First-principles data

The (110) surface plane of molybdenum monoboride (I4_1/amd, #141) (6.6 Å film) was studied in PBE, where its WF equals 4.66 eV.

A (001) surface slab of nickel monogermanide (about 9 Å thick) was studied in r2SCAN, where its WF equals 4.62 eV.

Within optB88-vdW, a 2D sheet of tantalum(IV) sulfide is found to have a WF of 5.30 eV.

The (11-20) surface plane of CoAg (P-6m2, #187) (8.0 Å film) was studied in PBEsol, where its WF equals 4.29 eV.

Within optB88-vdW, the (100) surface plane of AgIn (C2/m, #12) (9.6 Å film) (remark: doubtful: the k-mesh, or the interpolation on it, may be too coarse) is found to have a WF of 4.25 eV.

The (001) surface plane of VW2Si6 (Fmmm, #69) (13.6 Å film) was studied in RPBE, where its WF equals 4.18 eV.

A (100) film of Mn2AlSb (about 10 Å thick (on the ordered crystal's own axes), with As for the outermost Sb) was studied in PBE, where its WF equals 4.20 eV.

The (001) surface plane of PdNi (C2/m, #12) (17.3 Å film) was studied in r2SCAN, where its WF equals 4.68 eV.